formula  symmetry  case  method  remark  result
NiRh2  I4/mmm  on the lattice of IrRh2  DFT-r2SCAN  -  intraband plasma energy for polarisation parallel to the c axis 5.995 eV; bulk resistivity × MFP, directional mean 5.941 10⁻¹⁶ Ω m²; resistivity–mean free path product in the basal plane 5.238 10⁻¹⁶ Ω m²; ρλ along the c-axis 8.117 10⁻¹⁶ Ω m²
monoclinic CsLiTeBr4Cl2  No. 5  -  evGW0@PBEsol  -  calculated bandgap 4.6 eV
dhcp Pd  -  +1.6% uniaxial deformation along [11-20], cell otherwise fixed  HSE12s  without LO-TO splitting  highest Γ-point phonon frequency 220 cm-1
rhombohedral Si2GeSn  No. 166  -  DFT-r2SCAN  -  lowest Γ-point phonon frequency excluding acoustic modes (imaginary reported as negative) 55.23 cm-1